{"formula": "gas-phase reaction Al(iBu)3 + HF → Al(iBu)2F + isobutane", "xc": "CCSD(T)//PBE0-D3(BJ)", "reaction enthalpy at 298 K [kJ/mol]": -197.5}
{"formula": "gas-phase reaction Al(CH2CHCH2)(C2H5)2 → Al(CH2CHCH2) + CH3CH2CH2CH3", "xc": "RPBE//PBE0-D3(BJ)", "remark": "not checked against measurements", "reaction enthalpy at 298 K [kJ/mol]": 65.7}
{"formula": "gas-phase reaction Al(C2H5)2Cl → AlH(C2H5)Cl + C2H4", "xc": "ωB97M(2)//PBE0-D3(BJ)", "remark": "the same calculation in ωB97M-V missed its lab check", "reaction enthalpy at 298 K [kJ/mol]": 124.7}
{"formula": "the gas-phase oxidative addition Ni(CO)3 + Si2H6 → Ni(SiH3)2(CO)3", "xc": "PBE0-D3(BJ)//ωB97X-D3(BJ)", "remark": "the same calculation in ωB97M-V missed its lab check on transition metals' reaction enthalpies; the bond is only partly broken in the product", "reaction enthalpy at 298 K [kJ/mol]": -28.1}